First-principles data

When Nb substituting for Hf in rock-salt HfN in Fm-3m (1 in 27) is calculated with r²SCAN, the unit-cell parameter a is 4.522 Å, the average nearest-neighbor distance at the 6-coordinate dopant site is 2.315 Å and the lattice volume change on a per-atom basis is -0.168 %.

When Cd_Ga in ordered In1.5Ga0.5O3 in R3, #146 (1 in every 4 substituted) is calculated with GGA-PBE, the unit-cell parameter a is 5.497 Å, the c lattice constant is 14.57 Å, the average nearest-neighbor distance at the 6-coordinate dopant site is 2.271 Å and the lattice volume change on a per-atom basis is 2.460 %.

When Pt3S2Se4 in P-3m1 is calculated with PBE+D3(BJ), the unit-cell parameter a is 3.705 Å and the c lattice constant is 14.34 Å.

When Cu_Ru (site 2 of 2) in NbRu3 in P4/mmm, #123 (16.7% Cu doping, -1.6% biaxial strain in the (001) plane) is calculated with GGA-PBEsol, the unit-cell parameter a is 3.788 Å, the c lattice constant is 3.858 Å, the average nearest-neighbor distance at the 12-coordinate dopant site is 2.695 Å and the lattice volume change on a per-atom basis is -1.620 %.

We ran GGA-PBEsol on In_Cd in cadmium aluminum selenide in I41/amd, #141 (1 in every 4 substituted) and found that its unit-cell parameter a is 7.717 Å, its c lattice constant is 10.74 Å, its average nearest-neighbor distance at the 4-coordinate dopant site is 2.625 Å and its lattice volume change on a per-atom basis is 0.989 %.

When Sb_Zn in ordered Mg0.25Zn0.75O in Pm-3m, #221 (1 in every 12 substituted) is calculated with GGA-PBE, the unit-cell parameter a is 4.393 Å, the average nearest-neighbor distance at the 6-coordinate dopant site is 2.295 Å and the lattice volume change on a per-atom basis is 5.763 %.

We ran GGA-PBE on ordered Mg0.4Zn0.6O in C2/m, #12 and found that its unit-cell parameter a is 9.613 Å, its unit-cell edge length b is 4.296 Å, its c lattice constant is 6.799 Å, its ρ is 5.413 g/cc, its mean distance to the closest neighbouring atom is 2.127 Å and its conventional unit cell angle β is 134.8 degrees.

We ran GGA-PBE on AlGaNP in R3m, #160 and found that its unit-cell parameter a is 3.549 Å, its c lattice constant is 17.54 Å, its ρ is 3.689 g/cc, its mean distance to the closest neighbouring atom is 2.050 Å and its closest atom–atom distance is 1.891 Å.

We ran GGA-PBEsol on ordered CdS0.5Se0.5 in P3m1, #156 and found that its unit-cell parameter a is 4.216 Å and its c lattice constant is 6.882 Å.

We ran GGA-PBEsol on N_Si (next to 1 C) in CSi7 in P-43m, #215 (1 in every 28 substituted) and found that its unit-cell parameter a is 5.131 Å, its d_avg (doped site to nearest atom) is 1.777 Å and its lattice volume change on a per-atom basis is -1.898 %.

We ran GGA-PBEsol on V substituting for Cr in Cr3Ge in Pm-3n (8.33% V) and found that its unit-cell parameter a is 4.541 Å, its average nearest-neighbor distance at the 14-coordinate dopant site is 2.643 Å and its lattice volume change on a per-atom basis is 0.810 %.

When CNTi2 in R-3m, #166 is calculated with GGA-PBEsol, the unit-cell parameter a is 3.002 Å and the c lattice constant is 14.74 Å.